crystal; space group; theory; remark; formation energy [eV per atom]; observed
FeCoO4; Imm2; r2SCAN; doubtful; -1.25; -
MgVO3; Cmcm; HSE06; -; -2.83; -
Sc2GeSe; C2/c; SevenNet-l3i5 (machine-learned potential); -; -1.26; -
Hf2V2C3N; R-3m; r2SCAN+SOC; -; -1.02; -
YAl2GaN4; Cmmm; SevenNet-l3i5 (machine-learned potential); -; -0.85; -
NaMoW2Se3; P21/m; SevenNet-0 (machine-learned potential); -; -0.55; -
Y2S3; Ia-3; MACE-MPA-0 (machine-learned potential); -; -2.10; Y2S3 (P21/m): formation enthalpy -1180 kJ/mol (298 K)
SrAg2SiTe3Se; P1; TPSS; doubtful: it includes the strain energy of another functional's geometry; -0.53; -
stannite Cu2CdGeSe4; I-42m; PET-OMat-S+D3(BJ) (machine-learned potential); -; -0.28; -
Sn2Ge5Se7; R-3m; PBEsol; -; -0.29; -
Ba3Ta2CrO9; P-3m1; HSE06; doubtful: it includes the strain energy of another functional's geometry; -2.94; -
ScBi3Sb2Te9; P3m1; vdW-DF2; -; -0.34; -
NiCuSn8; C222; PBEsol; -; -0.10; -
ordered KIn0.5Ga0.5Te2; C2; AM05; doubtful: it includes the strain energy of another functional's geometry; -0.68; -
Mo3S3SeTe2; Cm; r2SCAN+D3(BJ); -; -0.73; -
ordered Mg0.5Hg0.5S0.25Se0.75; P3m1; PBEsol; -; -0.71; -
Sr2CaBr6; C2/m; PET-OMat-S+D3(BJ) (machine-learned potential); -; -2.39; -
YGeTaO6; P-31m; HSE06; -; -2.81; -
HfAl2F8; C2/m; PBEsol; -; -3.26; -
Hf2Sn3S4Se6; P3m1; r2SCAN+rVV10; doubtful: it includes the strain energy of another functional's geometry; -0.97; -
Mo4TiSSe9; P3m1; HSE06; doubtful: it includes the strain energy of another functional's geometry; -0.58; -
Ru5NiSi6; C2/m; PBEsol; -; -0.61; -
W2Pt5Ge3Si5; R3m; PBEsol; -; -0.06; -
Fe2NiSi; P4/mmm; LDA; -; -0.37; -